DFT results

crystal, symmetry, case, functional, remark, result
LiAg3, "I4/mmm, no. 139", -, PBE, -, density of states within about 0.2 eV of the Fermi level 0.298 states/eV per atom; mean Fermi velocity 10.64 10⁵ m/s
Sc2GeSiO7, "C2/m, no. 12", C2/m order with 100% unlike pairs, rigid-ion Morse (force field), -, volume 12.1 Å³ per atom
Sr4As2O, "I4/mmm, no. 139", -, HSE06@PBE, -, computed band gap 1.98 eV
Hg4Zn2Se3Te3, "Pm, no. 6", -, Stillinger-Weber (force field), without LO-TO splitting, top optical phonon 295 cm⁻¹
dicobalt germanide (Co2Ge), "Pnma, no. 62", +2% biaxial strain in the (010) plane, PBE, -, net moment 0.31 μB per atom
InSn3, "Fm-3m, no. 225", -, PW91, -, density of states within about 0.2 eV of the Fermi level 0.573 states/eV per atom
beta-NaFeO2-type zinc germanium nitride, -, -1% biaxial strain in the (001) plane, MACE-MPA-0 (machine-learned potential), -, "energy relative to the unstrained cell 2.962 meV/atom; mean in-plane stress, positive in tension -4.070 GPa"
Ir2NiCu3, "P-3m1, no. 164", -, MACE-MPA-0 (machine-learned potential), -, elastic constant C44 68.16 GPa; Poisson's ratio (Hill average) 0.322; longitudinal speed of sound in a polycrystal 4.788 km/s; transverse speed of sound in a polycrystal 2.455 km/s; elastic Debye temperature 349.2 K
InSn, P63/mmc, -1% biaxial strain in the (11-20) plane, PBE+D3(BJ), doubtful, density of states within about 0.2 eV of the Fermi level 0.567 states/eV per atom; mean Fermi velocity 10.49 10⁵ m/s; energy relative to the unstrained cell 0.748 meV/atom
Lu4AlNbO10, "Cc, no. 9", "+4.5% biaxial strain in the (001) plane, other dimensions held", HSE03, -, computed smallest direct gap 4.996 eV
P4NI, "P3m1, no. 156", -, rev-vdW-DF2, -, density 3.659 g/cm³; mean distance to the nearest neighbour 2.304 Å; lattice constant a 3.193 Å; lattice constant c 27.21 Å; mean distance from the P site to its 3 nearest neighbours 2.166 Å
Hf2CN, "C2/m, no. 12", C2/m order, PBE, -, energy of formation -1.44 eV per atom
Mn2Cu3NiO6, C2/m, -, PBE+U, -, net moment 0.75 μB per atom
PbGeTi2O6, I4mm, -3% biaxial strain in the (001) plane, PBE+rVV10L, -, computed smallest direct gap 2.557 eV
La2PtAlGe2, "Imm2, no. 44", on the lattice of La2PtAlSi2, PBE, -, mean distance to the nearest neighbour 2.713 Å; mean distance from the Ge site to its 3 nearest neighbours 2.478 Å
Ga6TeSe2S3, -, "sheet, +0.8% uniaxial strain along a shortest lattice vector", r2SCAN, doubtful, electron affinity 3.99 eV